[r2SCAN+rVV10] SnHg₂Cu₂Se₄Cl₂ (P1), no spin: theoretical band gap = 0.47 eV
[r2SCAN meta-GGA] AlLa₂N₃ (Pnma): density = 6.37 g/cm³, cohesive energy = 5.81 eV/atom